First-principles data

At the DFT-PBE level, LiCr₂InF₈ in I422 (+1.2% (001) biaxial strain) shows a cell parameter a of 5.358 angstrom, a unit cell dimension c of 10.37 angstrom, a mass per unit volume of 4.215 g/cm^3, a nearest-neighbor distance averaged over all atoms of 2.038 angstrom, a shortest In–neighbor distance in the first coordination shell of 2.245 angstrom and a distance from indium to the furthest atom in its first coordination sphere of 2.245 angstrom.